Computed values

the reaction Hf(NH3)Br3* → Hf(NH3)Br2* + Br* on Hf/N-terminated HfN(100)
functional: optB88-vdW//rev-vdW-DF2
remark: the same calculation in rev-vdW-DF2 missed its lab check
activation energy from the adsorbed reactant: 0.27 eV

reaction SiH3N(CH3)2* → N(CH3)2* + SiH3* on Ru/Si-terminated CsCl-type RuSi(110) precovered with 16.5 Ru per nm², periodic surface cell of 0.97 square nanometres
functional: rev-vdW-DF2
remark: this method missed its lab check on clean surfaces' barriers; the program warned about an electronic state; the path may rise further; only an estimate, as no saddle converged; a reactant or product has no intact minimum; further bonds break past the saddle
E<sub>TS</sub> relative to the gas-phase reactant: -0.73 eV

zinc-blende Si<sub>0.5</sub>Ge<sub>0.5</sub>, sulfur-for-silicon substitution, an ordered alloy, charge +1, spin 1/2, about Td symmetry, nucleus: Ge with 4 Si at 2.40 Å, 6.69 Å from the atom with the most spin, mean of 12 alike
functional: r2SCAN on HSE06 geometries
atomic spin population (Voronoi partitioning): 0.001 electrons

thermal ALD of MoSi2 on Mo/Si-terminated tetragonal MoSi2(110) from MoO2Cl2, then Si2H6, doses: 10 Pa for 2 s then 100 Pa for 10 s, with 5 s purges
functional: a mean-field microkinetic model on RPBE//rev-vdW-DF2 (worse than guessing on published processes)
remark: this model missed its lab check; some by-products' volatility is assumed; no growth of MoSi2, with solid SiO2 favoured; that may be false, as this functional puts deposition too far uphill; not yet steady
net Mo loading per cycle at T = 200 °C: 0.015 atoms/nm²
net Si loading per cycle at T = 200 °C: 0.030 atoms/nm²